Computed values

According to r2SCAN, Zn<sub>2</sub>Au<sub>10</sub>Sr (Fmmm, No. 69) has an unscreened free-carrier plasma energy ħω_p of 5.14 eV, a smallest principal Drude plasma energy ħω_p of 4.88 eV, a plasmonic FOM (−Re ε/Im ε) at 633 nm of 1.3, a solar absorptance of an opaque sample of 27 %, a VLT (10 nm film) of 34 % and a hyperbolic bandwidth of 0.00 eV.
According to r2SCAN+rVV10, W<sub>3</sub>Te<sub>2</sub>Se<sub>2</sub>S<sub>2</sub> (P3m1, No. 156) has a slope of E<sub>g</sub> versus pressure of 1.1 meV/GPa, a calculated slope of E<sub>g</sub> versus the natural logarithm of volume of -0.04 eV, a calculated hydrostatic deformation potential of the lowest direct gap (dE/d ln V) of -1.33 eV and an incompressibility K of 34.5 GPa.
At the r2SCAN+rVV10 level, PrCe<sub>3</sub>Rb<sub>4</sub>S<sub>8</sub> (R-3m, No. 166) shows a ΔH<sub>f</sub> of -2.1 eV per atom.
At the r2SCAN+U level, TlCeIn2Cl6 (R3) shows a size of the spin moment per cerium atom with spin-orbit interaction included of 0.98 μB and a total spin magnetic moment with spin-orbit coupling of 0.99 μB per formula unit.
At the r2SCAN level, DyIrSi3 (I4mm) shows a σ<sub>abs</sub>/V for a small spherical nanoparticle in water at λ = 400–700 nm of 11 μm²/μm³ and a σ<sub>abs</sub>/V for a small spherical nanoparticle in water at λ = 700–1350 nm of 4.7 μm²/μm³.
According to r2SCAN, Mg6GaAl2 (C2/c) has a CIE L* of 94, a CIELAB a* of 0.00, a b* of 0.00 and a metric chroma C*<sub>ab</sub> of 0.00.
According to r2SCAN, PbIrRbH<sub>6</sub> (P3m1, No. 156) has a mean Bader effective charge Q<sub>B</sub> of Rb of 0.83 e, a mean Bader effective charge Q<sub>B</sub> of Ir of 0.13 e, a mean Bader effective charge Q<sub>B</sub> of Pb of 0.98 e and a mean Bader effective charge Q<sub>B</sub> of H of -0.32 e.
According to r2SCAN, Sc<sub>2</sub>LaS<sub>4</sub> (Cmcm, No. 63) has a CIE L* of 48, a CIELAB a* of -3, a b* of -11 and a metric chroma C*<sub>ab</sub> of 11.
According to r2SCAN, Sn<sub>6</sub>In<sub>2</sub>Mg (C2/m, No. 12) has an In 5s PDOS at E<sub>F</sub> (states/eV/In atom) of 0.007, an In 5p PDOS at E<sub>F</sub> (states/eV/In atom) of 0.028, a Sn 5s PDOS at E<sub>F</sub> (states/eV/Sn atom) of 0.007 and a Sn 5p PDOS at E<sub>F</sub> (states/eV/Sn atom) of 0.043.
At the r2SCAN level, Pt<sub>9</sub>Ta<sub>2</sub>Mg (P4/mmm, No. 123) shows a 5d orbital population per Ta atom (occupied states) of 3.8, an occupied Ta 5d band centre relative to E<sub>F</sub> of -4.65 eV, a 5d orbital population per Pt atom (occupied states) of 9.0 and an occupied Pt 5d band centre relative to E<sub>F</sub> of -4.22 eV.
At the r2SCAN level, Na<sub>2</sub>Mg(SeO<sub>4</sub>)<sub>2</sub>·2H<sub>2</sub>O (P-1, No. 2) shows a nearest-neighbour bond length d(H–O) of 0.98 Å, a nearest-neighbour bond length d(Se–O) of 1.63 Å, a nearest-neighbour bond length d(Mg–O) of 2.03 Å and a nearest-neighbour bond length d(Na–O) of 2.36 Å.
According to r2SCAN, Co<sub>2</sub>MnMo (Fm-3m, No. 225) has a nearest-neighbour bond length d(Mn–Co) of 2.54 Å and a nearest-neighbour bond length d(Mo–Co) of 2.54 Å.
According to r2SCAN, GaSr (Cmcm, No. 63) has a D(E<sub>F</sub>) of 0.86 per eV per atom.
According to r2SCAN, VTi<sub>2</sub>C<sub>2</sub> (C2/m, No. 12) has a 3d orbital population per Ti atom (occupied states) of 2.8, an occupied Ti 3d band centre relative to E<sub>F</sub> of -2.59 eV, a 3d orbital population per V atom (occupied states) of 3.8, an occupied V 3d band centre relative to E<sub>F</sub> of -2.09 eV, a 2p orbital population per C atom (occupied states) of 3.4 and an occupied C 2p band centre relative to E<sub>F</sub> of -3.54 eV.
At the r2SCAN level, Pt<sub>2</sub>Ni<sub>5</sub>Co (I4/mmm, No. 139) shows a mean Bader effective charge Q<sub>B</sub> of Co of 0.25 e, a mean Bader effective charge Q<sub>B</sub> of Ni of 0.12 e and a mean Bader effective charge Q<sub>B</sub> of Pt of -0.41 e.
At the r2SCAN+U+rVV10 shifted to the HSE06 gap level, FeCdK<sub>2</sub>Cl<sub>6</sub> (P-1, No. 2) shows a 589 nm index of refraction with vibration direction nearly normal to (001) of 1.82, a n(589 nm) at 24° from the b axis of 1.82 and a n(589 nm) at 24° from the a axis of 1.83.